When rhombohedral Au-In-Bi compound Au$_6$In$_5$Bi (R32) (uniaxially strained by +3% along [1$\bar{1}$00]) is calculated with DFT-r2SCAN, the mean strain normal to the load axis is -1.215 %.